crystal	case	theory	result
interstitial C at the (110) twin boundary in MnP-type NiSi	2.94 solute atoms per nm²	DFT (r2SCAN)	minimum C-Si distance 1.83 Å; minimum C-Ni distance 1.99 Å; Bader charge of the C solute -2.34 e; expansion normal to the boundary relative to the clean boundary 0.18 Å
interstitial C at the asymmetric 61.9° grain boundary (1 -5 5)/(-7 -1 1) (Σ17) in fluorite CoSi2	site ranked 97 of 107 from the most stable by a learned potential, 0.99 solute atoms per nm²	DFT (r2SCAN)	minimum C-Si distance 1.75 Å; atomic volume of the C solute (Voronoi) 9.5 Å3